Compound; Case; Theory; Result
monoclinic (P21/c) ZrO2; clamped to the polar phase's (111) plane at +3% biaxial strain, in its own lowest orientation; r2SCAN+rVV10; "mean Bader charge of Zr 2.68 e; mean Bader charge of O -1.34 e"
antipolar orthorhombic (Pbca) HfO2 with Zr on 25% of the cation sites, with the dopants filling adjacent cation planes in turn, normal to the polar phase's c axis; stress-free, Hf24Zr8O64 cell; r2SCAN+rVV10; "mean Bader charge of Zr 2.69 e; mean Bader charge of Hf 2.73 e; mean Bader charge of O -1.36 e"